Computed values

Within r²SCAN on HSE06 geometries, F on O's site next to a vacancy of Zn in wurtzite ZnO in P63mc (charge +1, spin 1, about Cs symmetry, nucleus: Zn with 4 O at 1.94 to 2.00 Å, 2.0 Å from the atom with the most spin, mean of 2 alike) is found to have a quadrupole coupling eQVzz/h of ⁶⁷Zn of 13.0 MHz and a net spin on the atom (in its Voronoi cell) of 0.011 electrons.